Os (osmium) (P6₃/mmc) (under [2-1-10] uniaxial tensile stress) was studied in r2SCAN, where its transverse strain ε_[0001] under an applied tensile strain of 1% equals -0.2 %, its transverse strain ε_[0001] under an applied tensile strain of 2.5% equals -0.5 %, its transverse strain ε_[0001] under an applied tensile strain of 5% equals -1.0 %, its transverse strain ε_[0001] under an applied tensile strain of 7.5% equals -1.5 %, its transverse strain ε_[0001] under an applied tensile strain of 10% equals -2.1 % and its transverse strain ε_[0001] under an applied tensile strain of 12.5% equals -2.8 %.

Within r2SCAN, Si-site Cu at the coincidence heterointerface of CoSi₂(111) (Si termination) with Ru(0001) (0.86 nm² of interface per solute atom, supercell with 7:13 surface cells, rotation angle 5.2°, in-plane strains in Ru of 2% and 2%) (remark: this method missed its lab check; an idealized interface, with no sites tried inside the Ru; the conductor would break within itself first) is found to have a Δ(2γ_int) per solute atom in the Rice-Wang model, solute on the Ru fracture surface (negative = embrittling) of 1.47 eV and a change in work of separation per area for cleavage that leaves the solute on ruthenium of 0.28 J/m^2.

Within r2SCAN, Ti substituting for Co at the coincidence interface of Si-terminated CoSi2(111) with Si-terminated 3C-SiC(111) (one solute atom per 1.10 nm², matched at 9:13 surface cells, rotated by 13.9°, SiC strained by 1.5% and 1.5%) (remark: not checked against measurements; an idealized interface, with no sites tried inside the SiC; may depend strongly on the coverage; includes a transfer of charge that parted faces wouldn't have) is found to have a free-surface segregation energy from its most stable form, off the lattice sites beside an empty Co site, in bulk CoSi2 (negative if bound) (solute on the SiC fracture surface) of 0.07 eV.

the (21-31) twin in hcp Ru with Si atoms at the boundary (substitutional (Ru replaced), solute loading 1.07 atoms per nm²) was studied in r2SCAN + Landauer transport (remark: this method missed its lab check on pure metals' clean boundaries; may not be converged), where its increase in resistance-area product over the clean boundary equals 0.077 fΩ m², its RA product equals 0.844 fΩ m², its electron reflection coefficient R (mean) equals 56.2 % and its area-normalised Landauer conductance, G/A equals 0.6653 ×10¹⁵ S/m².

Within r2SCAN+rVV10, the reaction In* + THF(g) → In(THF)* at a top In atom (originally bonded to 6 F) on (01-12) surface of InF₃ (in-plane supercell area: 1.17 nm2) (remark: not checked against measurements) is found to have a reaction energy for uptake of the ligand of -1.06 eV.

Within LC-ωPBE-D3(BJ)/SMD//B3LYP-D4, the aqueous cleavage of the Ti-O bond of TiF3-OTi(OH)3 (a cluster model of TiO2) by HF2⁻ (3 further explicit waters, etchant at 1 mol/L, an alternative to the lowest path found, a path on which the metal first binds the new group) (remark: this method missed its lab check; the metal has fewer neighbors than in many solids, so may react far more easily than its film; the metal may hold too few waters; ωB97M-V's barriers on metals are below measured ones; forms with a further bridge, which can be much lower, were left out) is found to have an overall free-energy barrier ΔG‡ (25 °C, largest climb from the reactants or any earlier minimum) of 68.1 kJ/mol.

Within r2SCAN+rVV10, the band of the symmetric Ir-O stretch of OH bonded to two Ir (one mode per cell) at the reacting site after the step RuCp2 → C10H9Ru* + H* (RuCp2 dissociates at a C-H bond of a ring) on Ir(111), with a quarter layer of O in fcc hollows (2×2) (1.0 nm² cell) (remark: such values missed their lab check in r2SCAN+rVV10; the product may have lower forms) is found to have a wave number (harmonic) of 446 cm^-1 and a ν̃_harm with H replaced by ²H of 439 cm^-1.

Ga₂O₃ (gallia) (R-3c) (corundum lattice, stretched along [2-1-10] with full lateral and shear relaxation) was studied in r2SCAN, where its ε_trans (⊥ load, ⊥ [01-10]) at ε_axial = +1% equals -0.2 %, its ε_trans (⊥ load, ⊥ [01-10]) at ε_axial = +2.5% equals -0.5 %, its ε_trans (⊥ load, ⊥ [01-10]) at ε_axial = +5% equals -1.0 %, its ε_trans (⊥ load, ⊥ [01-10]) at ε_axial = +7.5% equals -1.4 % and its ε_trans (⊥ load, ⊥ [01-10]) at ε_axial = +10% equals -1.9 %.